DFT results

formula & case & theory & remark & mean energy of the second-lowest Sc d level in the conduction band (above the valence band edge) [eV] & bottom of the second-lowest Sc d level in the conduction band (above the valence band edge) [eV] & top of the second-lowest Sc d level in the conduction band (above the valence band edge) [eV] & filling of the second-lowest Sc d level in the conduction band [%] & share on Sc of the second-lowest Sc d level in the conduction band [%] \\
\hline
InAs (F-43m) with Sc on 6.25% of the In sites (1.1×10²¹ cm⁻³) & periodic array of neutral dopants, at the undoped r2SCAN+rVV10 lattice, no spin-orbit coupling & HSE06 on r2SCAN geometries & not checked against measurements & 2.75 & 2.59 & 2.95 & 0.0 & 48 \\